First-principles data

We ran HSE on ScNb2Al4 in I4/mmm and found that its calculated energy gap is 0.00 eV.

We ran HSE on PdUSb in P63/mmc and found that its calculated energy gap is 0.00 eV. Experimentally, PdUSb (P63/mmc) has a band gap of 0 eV (CaIn2 type, a metal, no gap).

We ran DFT-LDA on SiSn in F-43m and found that its calculated energy gap is 0.48 eV.

When BiLuO2 in R-3m (ε_[0001] = +0.75%, uniaxial) is calculated with r²SCAN, the calculated energy gap is 0.00 eV.